First-principles data

We ran PBEsol on Li6CoBi2 in P-62m and found that its unit-cell parameter a is 7.905 angstrom, its c is 3.086 angstrom, its mass per unit volume is 5.156 g cm⁻³ and its mean nearest-neighbour distance is 2.743 angstrom.